Simulation summary

[DFT-HSE06] tetragonal TiBaO3 (P4mm, #99), Co replacing Ba (CoBa) (remark: the perfect host is probably unstable at 0 K; this method missed its lab check on levels): zero phonon line (electron capture at charge +1) = 1.79 eV, relaxation energy (electron capture at charge +1) = 1.73 eV, mean phonon energy (electron capture at charge +1) = 71 meV, lower bound on the Huang Rhys factor (electron capture at charge +1) = 24.3, classical barrier to nonradiative capture (electron capture at charge +1) = 0.00 eV
[DFT-r2SCAN] AlN (P63mc, #186), ordered alloy formed by replacing 1 out of every 8 Al atoms with Be, wurtzite structure, neutral Al7BeN8 cell of symmetry P3m1, in shear on (10-10) along [-12-10], other stresses relaxed: true shear stress (at 21% shear strain) = 16.9 GPa, true shear stress (at 23.2% shear strain) = 17.1 GPa, true shear stress (at 24.5% shear strain) = 17.1 GPa, true shear stress (at 26.2% shear strain) = 16.6 GPa, true shear stress (at 28% shear strain) = 14.7 GPa
[r²SCAN+rVV10] tetragonal (P42/nmc) ZrO2 with Ga on 12.5% of the cation sites and compensating vacancies on 3.12% of the O sites, clamped to the polar phase's (111) plane at -2% biaxial strain, in its own lowest orientation, one quasi-random Zr28Ga4O62 cell (remark: the tetragonal cell is distorted, and is tetragonal only on average): volume per cation site = 33.08 Å³, mean in-plane stress (positive if tensile) = -2.2 GPa
[r²SCAN+rVV10] polar orthorhombic (Pca21) HfO2 with Ni on 9.38% of the cation sites and compensating vacancies on 4.69% of the O sites, stress-free, one quasi-random Hf29Ni3O61 cell, lowest unconstrained path found for polarization reversal in 32 formula units (remark: not checked against measurements; its saddle is one of uniform reversal): switching barrier = 32.7 meV per formula unit